DFT results

Formula & Method & Remark & E$_{bind}$ at the most favourable binding site, free-atom reference, positive when bound [eV] & Relative energy of the permeation transition state (reference: isolated atom) [eV] & Most favourable site energy per Pb atom relative to bulk Pb [eV] & Energy of the penetration transition state referenced to bulk Pb [eV] & Lowest-energy-site energy with respect to an adatom on the pristine monolayer [eV] & Transition-state energy for passing through the sheet, relative to an adatom on the pristine sheet [eV] \\
\hline
single Pb atom on unsupported 1H-phase TaS$_{2}$ monolayer with one Ta atom removed & rev-vdW-DF2 & the same calculation in r2SCAN+rVV10 missed its lab check & 4.60 & -3.71 & -1.46 & -0.56 & -0.82 & 0.07 \\